DFT results

[HSEsol+SOC] Ag3 F1 H2 (space group #71), at 1.5 GPa: average volume per atom = 12 Å3/atom
[HSE] Al4P3As (space group I-42m), -1.2% uniaxial strain along [001]: calculated VBM–CBM gap = 2.1 eV
[HSE] ordered Hf₀.₂Zr₀.₈ (space group #71), +1% biaxial strain in the (010) plane: D(E) averaged from about 0.2 eV below to about 0.2 eV above EF = 0.603 states/eV per atom, strain energy = 2.984 meV/atom, mean in-plane stress σ∥ (positive = tensile) = 2.040 GPa
[GFN1-xTB (tight binding)] CV2 (space group P-3m1), +3% uniaxial strain along [0001], other dimensions held: lowest optical phonon frequency at Γ (imaginary shown as negative) = 144.4 1/cm
[r²SCAN] B1 Na1 O2 (space group #122): CBM effective mass = 0.55 mₑ
[GGA-PBEsol] Ga2 S2 Se2 Zn1 (space group #5): polycrystalline longitudinal elastic wave velocity vl = 4.282 km s⁻¹, S-wave velocity of the polycrystalline material = 2.462 km s⁻¹, θD from elastic constants = 291.3 K
[HSE06+D3(BJ)] Hf1 S6 V2 (space group #162): magnetic moment = 0.2 Bohr magnetons per atom
[HSE] ThCr2Si2-type BaRh₂As₂ (space group #139): average volume per atom = 21 Å3/atom
[optPBE-vdW] Cl1 Ga1 Te1 (space group #11): lowest optical phonon frequency at Γ (imaginary shown as negative) = 46.16 1/cm
[PET-MAD-S 1.6 (machine-learned potential)] cinnabar-type CdTe, +1.2% biaxial strain in the (10-10) plane: strain energy = 1.964 meV/atom, mean in-plane stress σ∥ (positive = tensile) = 0.819 GPa
[GGA-PBEsol] Ag1 Cu1 (space group #187), on the lattice of PtAg: D(E) averaged from about 0.2 eV below to about 0.2 eV above EF = 0.318 states/eV per atom, ⟨vF⟩ = 11.39 10⁵ m/s
[mBEEF] Lu2SiO5 (space group I41/amd): enthalpy of formation = -3.5 eV atom⁻¹